DFT results

With DFT (PBEsol), we obtain for V3PdZn8 (P4/mmm, no. 123) (remark: not the ground state; doubtful) a density of states within about 0.4 eV of the Fermi energy of 0.654 states/eV per atom, a spin polarisation of the electronic states near the Fermi level of 14.11 % and a max. atomic spin moment ms of 1.549 μB.
Calculations on Sn3Sb (Pmmm, no. 47) with r2SCAN meta-GGA (remark: doubtful) yield a mean magnitude of the group velocity on the Fermi surface of 9.565 10⁵ m/s.
Calculations on Ga2AlNAs2 (I-4m2) with PET-OMAD-S (machine-learned potential) yield a Voigt–Reuss–Hill shear modulus of 41.74 GPa, a Young's modulus (Voigt–Reuss–Hill average) of 108.2 GPa, an elastic modulus C11 of 151.7 GPa, an elastic modulus C12 of 44.68 GPa, an elastic modulus C13 of 71.15 GPa and an elastic modulus C33 of 119.5 GPa.
With DFT (PBEsol), we obtain for TiWO4 (Cmmm, no. 65) a density of states within about 0.2 eV of the Fermi energy of 0.609 states/eV per atom.